Calculations on layered hexagonal phase of AlN containing magnesium at 16.7% and silicon at 16.7% of the cation sites, constrained to stay flat (on a wurtzite-phase (0001) template at -3% epitaxial strain, single quasirandom Al32Mg8Si8N48 supercell) with r2SCAN+rVV10 yield a volume/cation of 19.47 Å3, a lattice constant ratio (c/a) of 1.628 and a σ_∥ (mean in-plane stress, tensile positive) of -41.4 GPa.
With r²SCAN, we obtain for titanium at a Σ3 (112)[1-10] symmetrical tilt grain boundary in face-centered cubic iridium (number of solute atoms per unit GB area = 1.38 nm⁻²) (remark: this method missed its lab check; the solute's site lies off the boundary plane) a segregation energy at the most stable site, relative to the most stable site in bulk Ir (negative = bound) of 0.11 eV.
Calculations on antipolar orthorhombic (Pbca) Hf0.5Zr0.5O2 with Sr on 6.25% of the cation sites and compensating vacancies on 3.12% of the O sites (clamped to the polar phase's (111) plane at 0% biaxial strain, in its own lowest orientation, one quasi-random Hf15Zr15Sr2O62 cell) with r²SCAN (remark: not checked against measurements) yield a shortest pseudocubic lattice parameter of 5.039 Å, a middle pseudocubic lattice parameter of 5.133 Å and a longest pseudocubic lattice parameter of 5.285 Å.
Calculations on the band of the C-H stretch of CH3 bonded to two Mo and Pt (the 2nd highest in wavenumber of 3 such; one mode per cell) at the reacting site after the step Pt(MeCp)Me3 → Pt(MeCp)Me2* + Me* on bare Mo(110) (1.1 nm² cell) with r2SCAN+rVV10 (remark: such values missed their lab check in r2SCAN+rVV10; other bonds also changed, which the equation doesn't show; the product may have lower forms) yield a wave number (harmonic) of 2913 cm^-1, a Morse-estimated fundamental ν_01 of 2779 cm^-1 and a harmonic vibrational frequency upon H-to-D isotopic substitution of 2121 cm^-1.
With r2SCAN+rVV10, we obtain for monolayer Al2S2Se in the α-In2Se3 structure with atomic sequence S–Al–Se–Al–S from bottom to top (single-domain polarization reversal in a frozen cell, starting from fourfold metal below, sixfold above, reaction coordinate s = path length in all-atom coordinates) (remark: not checked against measurements) an electrostatic potential step ΔV at path length s = 0.28 Å (upper minus lower vacuum) of -2.16 V, an electrostatic potential step ΔV at path length s = 0.56 Å (upper minus lower vacuum) of -2.03 V, an electrostatic potential step ΔV at path length s = 0.86 Å (upper minus lower vacuum) of -1.85 V, an electrostatic potential step ΔV at path length s = 1.15 Å (upper minus lower vacuum) of -1.60 V, an electrostatic potential step ΔV at path length s = 1.42 Å (upper minus lower vacuum) of -1.30 V and an electrostatic potential step ΔV at path length s = 1.76 Å (upper minus lower vacuum) of -0.82 V.
Calculations on Ru(acac)2(CO)2* → Ru(acac)(CO)2* + acac* (acac = acetylacetonate) on Ru(0001) with a preadsorbed C2H5 layer of 4.4 per nm² (1.59 nm² cell, acac: acetylacetonate) with harmonic transition-state theory on optB88-vdW//rev-vdW-DF2 (remark: the same calculation in rev-vdW-DF2 missed its lab check on clean surfaces' barriers; the layer rearranges into a higher form than its reference, and a lower one may exist; the search may have missed a lower arrangement of the layer; a lower path may have been missed; any barrier to entering the layer is left out; may be too fast, as any rise to the separated fragments isn't counted) yield a log10 γ (reaction probability per gas-phase collision with the surface, no blocking by the layer, 300 °C) of -5.1.
With RPBE//rev-vdW-DF2, we obtain for SiH2Cl2* → SiH2Cl* + Cl* on Co/Si-terminated CoSi(100) with 2.6 acac per nm² (1.56 nm² cell, acac: acetylacetonate) (remark: it may split as it lands; the barrier may be too low, as DFT didn't follow the whole path; the reactant is unbound in this method, so this means little) a transition-state energy relative to the adsorbed reactant of 1.53 eV.
Calculations on a Si vacancy near the Si3N4/Si(001) interface (3.8 Å deep on the Si side of interface 1, 4 Si bonds at the site) with HSE06 (remark: one site in one model; the defect moves or rebonds away from this site; includes a wider rearrangement of the stack; its rebonding leaves an atom further out short of a bond; not converged with the cell's size; this method missed its lab check) yield an unrelaxed charge transition level (-1 → -2, initial-state geometry) with respect to the valence band top of Si of 1.32 eV, a Franck-Condon relaxation energy in charge state -2 after the vertical transition from -1 of 0.35 eV, an unrelaxed charge transition level (-2 → -1, initial-state geometry) with respect to the valence band top of Si of 0.76 eV, a Franck-Condon relaxation energy in charge state -1 after the vertical transition from -2 of 0.22 eV and a configuration coordinate displacement ΔQ for the -1/-2 transition of 2.7 amu^½ Å.
Calculations on the pre-reaction complex of the gas-phase silylation RhCl3 + SiHCl3 → Rh(SiCl3)Cl2 + HCl (singlet spin state) with PW6B95-D3(BJ)//ωB97X-D3(BJ) (remark: not checked against measurements; a ground state's spin is unsure) yield a H_rel (298 K, separated reactants as zero) of -56.6 kJ mol⁻¹.
Calculations on intact adsorbed NEt3 on (-111)-oriented monoclinic ZrO2 after surface hydroxylation (4.5 × 10¹⁴ OH/cm² in bridging sites) (areal coverage of 0.75 per square nanometer) with r2SCAN on r2SCAN+rVV10 geometries yield a vacuum level (VL) shift due to the adsorbate, referenced to the adsorbate-free surface of -0.47 eV.
Calculations on a single O adatom on bare β-Mo2N(001) with rev-vdW-DF2 yield a shortest adatom–Mo bond length at the saddle point of the hop with the lowest activation energy of 1.77 Å, a saddle-point height over the outermost atom of the clean surface, lowest-energy hopping path of 1.37 Å, a Bader charge at the saddle point of the lowest-barrier hop of -0.91 e and an absolute Hirshfeld spin moment of the adatom at the saddle point of the easiest hop of 0.00 μB.
With r2SCAN+rVV10 on r2SCAN geometries, we obtain for brittle cleavage along a (10-10) sheet of Cu solutes occupying Ta lattice sites in tantalum nitride [P-6m2] (WC-type lattice, Cu density 2.95 nm⁻² or 1 in 4 primitive plane cells, charge-neutral cell, cut between atomic layers 1.70 Å apart, exposing N on one side and Ta on the other) (remark: not checked against measurements; r2SCAN probably overstates the clean faces' magnetism) a W_sep(with Cu) − W_sep(pure) per Cu atom for rigid cleavage of -4.18 eV, a σ_max of the rigid traction–separation curve (estimated at the r²SCAN peak position) of 45.9 GPa and a peak traction change Δσ_max/σ_max,0 relative to the pure crystal (estimated at the r²SCAN peak opening) of -29.4 %.
Calculations on MoSSe (S-Mo-Se upward) atop MoSSe (Se-Mo-S upward) in the stacking halfway from AbA BcB to AbA CaC (P = 4 GPa along the layer normal, ABC notation starting at the bottom, uppercase for anion sites) with rev-vdW-DF2 (remark: not checked against measurements; sensitive to the choice of valence shells) yield an enthalpy relative to AbA BcB stacking of 41.46 meV per unit cell and a vertical distance between the nearest atomic planes of adjacent layers of 2.759 Å.
With optB88-vdW//rev-vdW-DF2, we obtain for the elementary step Si3H8* → SiH3SiHSiH3* + H* on the Si termination of TaSi2(10-12) at 7.9 nm⁻² Br precoverage (in-plane cell area 1.53 nm²) (remark: the same calculation in rev-vdW-DF2 missed its lab check on clean surfaces' barriers; the layer has a lower arrangement that the search missed; the surface itself rearranges; the layer rearranges into a higher form than its reference, and a lower one may exist; may include a further rebuilding of the surface; only an estimate, as no saddle converged; it binds differently on the clean surface) a ΔE_TS relative to the clean surface (gas-phase reference for both) of 2.04 eV.
With r²SCAN, we obtain for La-doped polar orthorhombic ZrO2 (Pca2₁) with La on 6.25% of cation sites and charge-compensating vacancies on 1.56% of O sites ((001)-oriented film at +1% epitaxial strain, biaxial, one Zr30La2O63 special quasirandom structure, uniform switching through the t-phase) (remark: not checked against measurements; the tetragonal structure is distorted) a switching barrier E_b of 39.1 meV per formula unit, an energy offset of the reversed-polarization state from the starting state, without dopant migration of 35.2 meV per formula unit and a spontaneous polarisation along c, taken as half the switched charge of 39.6 μC cm⁻².
With LDA + Kubo-Greenwood on PBEsol geometries, we obtain for a random distribution of Ni on the Si sublattice of dinickel silicide [Pnma] (12.0 per 100 lattice sites, i.e. 36% of the Si sublattice, ferromagnetic initialization, static lattice, directionally averaged) (remark: a cell changed shape, which a film might not allow) a residual electrical resistivity of the up-spin subband alone (initial moments taken as spin up) of 120 μΩ cm and a single-spin-channel residual resistivity ρ_0 (spin antiparallel to the initial magnetisation) of 120 μΩ cm.